First-principles data

According to HISS, the (11-20) surface of MgCd2HgTe4 (R3m) (9.2 Å film) has a VBM depth below vacuum of 6.01 eV. According to r2SCAN, a (100)-oriented ordered ZnS0.8Se0.2 surface (I-4m2, no. 119) (film 5.7 angstroms in thickness) has a VBM depth below vacuum of 6.05 eV. At the PBEsol level, a (100)-oriented Cr1 K1 Li1 O4 surface (I-4, no. 82) (film 8.3 angstroms in thickness) shows a VBM depth below vacuum of 6.83 eV. According to r2SCAN, a (100)-oriented Au1 O1 Y1 surface (P4/nmm, no. 129) (film 7.6 angstroms in thickness) has a VBM depth below vacuum of 4.01 eV. At the r²SCAN+D3(BJ)-ATM level, the (010) surface of Sr2PdO4 (Pbam) (4.9 Å film) shows a VBM depth below vacuum of 3.70 eV. According to PBEsol, a (100)-oriented As1 Au1 O4 surface (I-4, no. 82) (film 15.1 angstroms in thickness) has a VBM depth below vacuum of 7.82 eV. According to vdW-DF3-opt1, the (001) surface of BaZnSe2 (Pnma) (22.8 Å film) has a VBM depth below vacuum of 5.09 eV. According to r²SCAN+D3(BJ), an atomically thin sheet of indium(III) bromide (InBr3) (C2/m, no. 12) (1-layer-thick film) has a VBM depth below vacuum of 7.65 eV.